First-principles data

## Pd₂Al₃ in P3̄m1, No. 164, C at a vacancy of Pd near Pd on Al's site, replacing one 2d Al atom
r2SCAN meta-GGA results
distance of the C defect from the nearest ideal Pd lattice position: 1.00 Å